Simulation summary

## reaction Ir(MeCp)(cod)* + H* → Ir(cod)* + MeCpH* on Ir(211), MeCpH: 1-methylcyclopentadiene, cod: 1,5-cyclooctadiene
harmonic transition-state theory on RPBE//rev-vdW-DF2 results
remark: a much lower path may exist
log10 of the forward rate constant in s⁻¹ (200 °C, per site at unit coverages): -2.7
log10 of the forward rate constant in s⁻¹ (300 °C, per site at unit coverages): 0.2
log10 of the forward rate constant in s⁻¹ (400 °C, per site at unit coverages): 2.2
log10 of the backward rate constant in s⁻¹ (300 °C, per site at unit coverages): -16.0

## reaction Mo((CH3)3CN)2(N(CH3)2)2* → Mo((CH3)3CN)(N(CH3)2)2* + (CH3)3CN* on Mo(110) precovered with 3.4 N(CH3)2 per nm², in-plane cell area 1.75 nm²
harmonic transition-state theory on RPBE//rev-vdW-DF2 results
remark: may be too fast, as any rise to the separated fragments isn't counted; the reactant is unbound in this method, so this means little
log10 of the forward rate constant in s⁻¹ (200 °C): -52.5
log10 of the forward rate constant in s⁻¹ (300 °C): -42.5
log10 of the forward rate constant in s⁻¹ (400 °C): -35.5

## reaction Ru(chd)(CO)3* + O* → Ru(CO)3* + cyclo[CH(O)CH2CH2CHCHCH]* on Ru(0001), chd: 1,3-cyclohexadiene
harmonic transition-state theory on optB88-vdW//rev-vdW-DF2 results
remark: the same calculation in rev-vdW-DF2 missed its lab check on barriers; only an estimate, as no saddle converged
log10 of the forward rate constant in s⁻¹ (200 °C, per site at unit coverages): -9.3
log10 of the forward rate constant in s⁻¹ (300 °C, per site at unit coverages): -5.0
log10 of the forward rate constant in s⁻¹ (400 °C, per site at unit coverages): -1.9
log10 of the backward rate constant in s⁻¹ (300 °C, per site at unit coverages): -4.3

## reaction Rh(MeCp)(chd)* → Rh(MeCp)* + chd* on Rh(211), chd: 1,3-cyclohexadiene
harmonic transition-state theory on optB88-vdW//rev-vdW-DF2 results
remark: the same calculation in rev-vdW-DF2 missed its lab check on barriers; DFT didn't follow the whole path
log10 of the forward rate constant in s⁻¹ (200 °C): 12.3
log10 of the forward rate constant in s⁻¹ (300 °C): 12.4
log10 of the forward rate constant in s⁻¹ (400 °C): 12.5
log10 of the backward rate constant in s⁻¹ (300 °C, per site at unit coverages): -6.8
log10 of the reaction probability per collision from the gas (300 °C): 0.0

## Al–acac bond breaking (Al(acac)Cl* → AlCl* + acac*) on the Al/Ni-terminated NiAl(110) slab, acac: acetylacetonate
harmonic transition-state theory on r2SCAN+rVV10//rev-vdW-DF2 results
remark: the same calculation in rev-vdW-DF2 missed its lab check on barriers
log10 of the forward rate constant in s⁻¹ (200 °C): -5.0
log10 of the forward rate constant in s⁻¹ (300 °C): -1.8
log10 of the forward rate constant in s⁻¹ (400 °C): 0.4
log10 of the backward rate constant in s⁻¹ (300 °C, per site at unit coverages): 7.0

## reaction Ta(N(CH3)2)5(NH)* → Ta(N(CH3)2)4(NH)* + N(CH3)2* on N-terminated ε-TaN(10-11)
harmonic transition-state theory on optB88-vdW//rev-vdW-DF2 results
remark: the same calculation in rev-vdW-DF2 missed its lab check on barriers
log10 of the forward rate constant in s⁻¹ (200 °C): 6.7
log10 of the forward rate constant in s⁻¹ (300 °C): 7.9
log10 of the forward rate constant in s⁻¹ (400 °C): 8.7
log10 of the backward rate constant in s⁻¹ (300 °C, per site at unit coverages): -19.1

## Cu–ligand bond cleavage in Cu(CH$_3$C(O)CHC(CH$_2$)O)(P(CH$_3$)$_3$)* yielding Cu(P(CH$_3$)$_3$)* + CH$_3$C(O)CHC(CH$_2$)O* on Cu(111)
harmonic transition-state theory on optB88-vdW//rev-vdW-DF2 results
remark: the same calculation in rev-vdW-DF2 missed its lab check on barriers
log10 of the forward rate constant in s⁻¹ (200 °C): 7.6
log10 of the forward rate constant in s⁻¹ (300 °C): 8.6
log10 of the forward rate constant in s⁻¹ (400 °C): 9.2
log10 of the backward rate constant in s⁻¹ (300 °C, per site at unit coverages): 13.1